Calculated properties

| Compound | Space group | Method | Result | observed |
|---|---|---|---|---|
| Ni2SbTe2 | Amm2 | r²SCAN | density 7.72 g/cm³; energy above competing phases 40 meV/atom; cohesive energy 3.50 eV/atom; states at Fermi level 0.55 per eV per atom | - |
| orthorhombic ZnAs₂ | C222₁, orthorhombic | r2SCAN+rVV10 | density 4.98 g/cm³; cohesive energy 2.75 eV/atom | ZnAs2 (P21/c): density 5.08 g/cm³ |
| tetragonal TiSn₂O₄ | P4₂/mbc, tetragonal | r²SCAN | density 5.38 g/cm³; energy above competing phases 22 meV/atom; cohesive energy 5.43 eV/atom | - |
| tetragonal ThCo₂Si₂ | I4/mmm, tetragonal | r²SCAN | density 8.62 g/cm³; energy above competing phases -103 meV/atom; cohesive energy 5.69 eV/atom; states at Fermi level 0.52 per eV per atom | - |
| rhombohedral Sc₆TeO₁₂ | R3̄, rhombohedral | r²SCAN | density 4.53 g/cm³; energy above competing phases -23 meV/atom; cohesive energy 6.52 eV/atom | - |
| hexagonal LaRh₆Ge₄ | P6̄m2, hexagonal | r²SCAN | density 10.02 g/cm³; energy above competing phases -41 meV/atom; cohesive energy 5.51 eV/atom; states at Fermi level 0.35 per eV per atom | - |
| monoclinic B₂S₂O₉ | C2, monoclinic | r2SCAN+D4 | density 2.77 g/cm³; energy above competing phases -57 meV/atom | - |
| kesterite Ag₂ZnSnS₄ | - | r2SCAN+rVV10 | density 4.85 g/cm³; energy above competing phases 8 meV/atom; cohesive energy 3.46 eV/atom | density 4.822 g/cm³ (pirquitasite, calculated from X-ray cell, X-ray diffraction) |